Simulation summary

Task: estimate the r²SCAN+D3(BJ) result for monoclinic AgBrCl (space group P2₁/m, no. 11) (+1% [010] uniaxial strain).
Answer: lattice constant a 6.685 Å, b 3.689 Å, c 6.929 Å, density 4.803 g/cm^3, mean nearest-neighbour (NN) spacing 2.519 Å and minimum distance from Cl to its nearest neighbors 2.485 Å

Q: What does PET-MAD-S 1.6 (machine-learned potential) give for trigonal BaLa₂Se₃ (space group P3̄m1, no. 164)?
A: The bulk elastic modulus is 62 GPa.

Task: estimate the r²SCAN+D3(BJ) result for rhombohedral CdIn₂SiO₆ (space group R3, no. 146).
Answer: relative permittivity ε_r (electronic contribution, averaged over directions) 4.192, isotropically averaged refractive index n(λ → ∞) 2.047 and birefringence (n_e − n_o) -0.055

Task: estimate the HSE06 result for TiIr4Al3 (space group I4/mmm) (remark: doubtful: it relaxed to a cell whose proportions differ from the given one's by over 8%; without LO-TO splitting).
Answer: highest-frequency Γ mode without LO–TO splitting 369 cm⁻¹

Q: What does BEEF-vdW give for rhombohedral Sc₄In₃N₇ (space group R3m, no. 160)?
A: The average volume per atom is 12.2 Å³ per atom.

Task: estimate the TPSS result for tetragonal CaCuMgSi₂ (space group I4̄m2, no. 119) (same cell size and shape as CaAgMgSi₂).
Answer: average DOS within approximately ±0.2 eV of the Fermi level 0.209 states/eV per atom

Task: estimate the r²SCAN result for rhombohedral MgZrO₃ (space group R3̄, no. 148).
Answer: minimum optical phonon frequency ω_min at the Γ point (imaginary modes negative) 175.8 cm⁻¹, κ_l,avg (300 K) 8.960 W/m-K, phonon thermal conductivity perpendicular to the c-axis at 300 K 8.974 W/m-K and average lattice thermal conductivity of the isotopically pure crystal at 300 K 9.093 W/m-K

Q: What does HSE06 give for Pd2InHf (space group P4/mmm)?
A: The ΔH_f is -0.81 eV/atom.

Q: What does AM05 give for NbPdGe (space group I4mm)?
A: The average volume per atom is 15.4 Å³ per atom.

Task: estimate the GGA-PBEsol result for monoclinic CuAs₃O₈ (space group C2/m, no. 12).
Answer: ΔH_f -1.02 eV/atom

Task: estimate the GW (G0W0@HSE06) result for C (space group Fd-3m) (+1.12% shear strain between [001] and [110]).
Answer: theoretical E_g^dir 7.635 eV
As measured, unstrained C (diamond, Fd-3m) has a smallest direct gap of 7.4 eV (300 K).

Q: What does PET-OMat-S (machine-learned potential) give for cubic Ni₄Sn₅Ge₃ (space group P4̄3m, no. 215) (+0.8% [001] uniaxial strain)?
A: The E(ε) − E(0) is 0.340 meV/atom and the uniaxial stress (tension positive) is 0.713 GPa.

Task: estimate the r²SCAN result for trigonal Pb₂GeSn (space group P3m1, no. 156) (remark: without LO-TO splitting).
Answer: highest-frequency Γ mode without LO–TO splitting 176 cm⁻¹

Q: What does LDA give for tetragonal LaTi₂Si₂C (space group P4/mmm, no. 123)?
A: The minimum optical phonon frequency ω_min at the Γ point (imaginary modes negative) is 157.1 cm⁻¹.

Task: estimate the GGA-PBEsol result for orthorhombic HfTi₃ (space group Cmcm, no. 63).
Answer: average volume per atom 18.0 Å³ per atom

Task: estimate the GGA-PBEsol result for trigonal Pb₃Sn₃S₄Se₂ (space group P3m1, no. 156) (+1% [0001] uniaxial strain) (remark: without LO-TO splitting).
Answer: highest-frequency Γ mode without LO–TO splitting 230 cm⁻¹

Task: estimate the LDA result for ScGeIO6 (space group P312) (on the lattice of ScPbIO6).
Answer: theoretical E_g^dir 1.899 eV

Task: estimate the BEEF-vdW result for tetragonal Au₃P₂ (space group P4̄m2, no. 115).
Answer: ΔH_f 0.32 eV/atom

Task: estimate the GGA-PBEsol result for CuO (space group P42/mmc).
Answer: ΔH_f -0.61 eV/atom
Experimentally, CuO (C2/c) has a formation enthalpy of -37.1 kcal/mol (298 K).

Q: What does SG4 give for orthorhombic PtZn₂Al (space group Pmmn, no. 59)?
A: The average volume per atom is 14.1 Å³ per atom.

Task: estimate the MACE-MPA-0 (machine-learned potential) result for ZrPtAg (space group I4mm) (remark: without LO-TO splitting).
Answer: highest-frequency Γ mode without LO–TO splitting 185 cm⁻¹

Task: estimate the HSE06 result for LiFeF6 (space group R-3) (+5.4% shear strain between [0001] and [11-20]).
Answer: mean nearest-neighbour (NN) spacing 1.771 Å, minimum distance from F to its nearest neighbors 1.738 Å and maximum distance from F to its first-shell neighbors 1.740 Å

Q: What does mBEEF give for tetragonal Hf₃ZrRh₂ (space group P4mm, no. 99)?
A: The average volume per atom is 18.3 Å³ per atom.

Task: estimate the r²SCAN result for tetragonal Ba₂YO₄ (space group I4/mmm, no. 139) (same cell size and shape as Ba₂InO₄).
Answer: average DOS within approximately ±0.2 eV of the Fermi level 1.026 states/eV per atom

Task: estimate the r²SCAN result for Sn3GeO8 (space group P-4m2) (at 2.5 GPa).
Answer: minimum optical phonon frequency ω_min at the Γ point (imaginary modes negative) 52.53 cm⁻¹

Q: What does AM05+SOC give for rhombohedral TeSe₃ (space group R3̄c, no. 167)?
A: The average volume per atom is 23.7 Å³ per atom.

Task: estimate the r²SCAN result for orthorhombic Bi₄Se₃O₄ (space group Amm2, no. 38) ((010) plane strained biaxially by -1.2%) (remark: without LO-TO splitting).
Answer: highest-frequency Γ mode without LO–TO splitting 421 cm⁻¹

Q: What does GGA-PBEsol give for rhombohedral Y₂Se₃ (space group R3̄c, no. 167)?
A: The ΔH_f is -1.86 eV/atom.

Q: What does WC give for monoclinic Pt₂GeSi (space group Cm, no. 8) (remark: doubtful)?
A: The mean magnitude of the group velocity on the Fermi surface is 10.45 10⁵ m/s.

Task: estimate the AM05 result for rhombohedral HgSiF₆ (space group R3̄, no. 148).
Answer: average volume per atom 12.2 Å³ per atom

Q: What does PBEsol+D3(BJ) give for tetragonal NaInTe₂ (space group P4̄m2, no. 115)?
A: The elastic stiffness coefficient c11 is 48.36 GPa, the elastic stiffness coefficient c12 is 11.24 GPa, the elastic stiffness coefficient c13 is 21.60 GPa, the elastic stiffness coefficient c33 is 41.47 GPa and the elastic stiffness coefficient c44 is -9.41 GPa.

Task: estimate the PET-OMat-S (machine-learned potential) result for cubic ZrAgSn (space group F4̄3m, no. 216).
Answer: average volume per atom 23.1 Å³ per atom